formula & case & method & remark & result \\
\hline
α-Al2O3(0001) (hydroxylated, bridging OH: 15.3 nm⁻²) & band of the O-H stretch of weakly hydrogen-bonded OH bonded to two Al (3 modes per cell) at the reacting site after the step O-H* + HfI4 → O-HfI3* + HI, 1.4 nm² surface cell & PBEsol & the product may have lower forms & average length of the bonds undergoing the stretching vibration 0.975 Å \\
α-cristobalite SiO2(101) with 4.9 single silanols per nm² & band of the Si-O stretch of OH bonded to Si (mixed with the motion of the slab's own bonds; the higher in wavenumber of 2 such; one mode per cell) at the reacting site before the step O-HfCl3* + O → O-HfOCl2* + Cl (earlier: HfCl4 binds at O-H and loses Cl as HCl), 1.6 nm² cell & r2SCAN+rVV10 & - & average length of the bonds undergoing the stretching vibration 1.612 Å; Cartesian force constant of the bonded pair projected onto the bond axis 29.4 eV/Å²; participation of the named motion in the band 74 % \\
a-Si3N4 surface model with NH2 and NH terminations (areal densities of 4.3 and 4.3 nm⁻², respectively) & band of the antisymmetric Si-C stretch of CH3 bonded to Si (mixed with the antisymmetric Si-N stretch of N bonded to three Si; the higher in wavenumber of 2 such; one mode per cell) at the reacting site after the step N-H* + SiMe3(NMe2) → N-SiMe3* + HNMe2, 1.2 nm² surface cell & rev-vdW-DF2 & one small patch, and a learned potential made the glass; the product may have lower forms & average length of the bonds undergoing the stretching vibration 1.884 Å \\
clean (2 × 1) Si(001) surface & band of the symmetric Si-Cl stretch of Cl bonded to Si (one mode per cell) at the reacting site after the step SiCl2(g) → SiCl2* (at neighbouring atoms of two dimers in one row (bare Ge and bare Ge)), 2.4 nm² surface cell & rev-vdW-DF2 & the product may have lower forms & average length of the bonds undergoing the stretching vibration 2.088 Å \\
hydroxyl-covered monoclinic HfO2(001) with 7.6 bridged OH groups per nm² & band of the O-H stretch of hydrogen-bonded OH bonded to two Hf (the higher in wavenumber of 2 such; one mode per cell) at the reacting site after the step O-H* + (O)2HfCl2* → (O)3HfCl* + HCl (earlier: HfCl4 binds at O-H and loses Cl as HCl, then the grafted group loses Cl as HCl to another O-H; one surface proton had also moved), 1.1 nm² surface cell & r2SCAN+rVV10 & the product may have lower forms & average length of the bonds undergoing the stretching vibration 0.979 Å; Cartesian force constant of the bonded pair projected onto the bond axis 41.6 eV/Å²; H···O hydrogen-bond length 2.02 Å \\
uncovered (110) face of molybdenum & band of the C-O stretch of O bonded to C and two Mo (the highest in wavenumber of 3 such; one mode per cell) at the reacting site after the step Ru(dmbd)(CO)3 → Ru(dmbd)(CO)2* + CO* (dmbd = 2,3-dimethylbutadiene), 1.1 nm² surface cell & r2SCAN+rVV10 & the product may have lower forms & average length of the bonds undergoing the stretching vibration 1.276 Å; Cartesian force constant of the bonded pair projected onto the bond axis 40.6 eV/Å² \\
uncovered (0001) face of ruthenium & band of the Ru-C stretch of C bonded to O and Ru (one mode per cell) at the reacting site after the step CoCp(CO)2 → Co(C5H5)(CO)* + CO*, 1.0 nm² surface cell & r2SCAN+rVV10 & the product may have lower forms & average length of the bonds undergoing the stretching vibration 1.872 Å; Cartesian force constant of the bonded pair projected onto the bond axis 11.7 eV/Å² \\